Bi2Al4O9(001) (Pbam) grown on BaTiO3(100) (P4mm), fit 2 by r2SCAN+rVV10 with HSE06 band edges -> valence band offset of the film with respect to the substrate 0.189 eV, conduction band offset of the film with respect to the substrate 0.764 eV
β-Al0.25In0.25Ga1.5O3/β-AlGa0.5In0.5O3 heterojunction grown on β-Ga2O3(−201) by a dielectric-dependent hybrid + spin-orbit coupling -> conduction band offset of the second layer with respect to the first layer 0.187 eV, calculated Eg(first layer) 5.05 eV, calculated Eg(second layer) 5.13 eV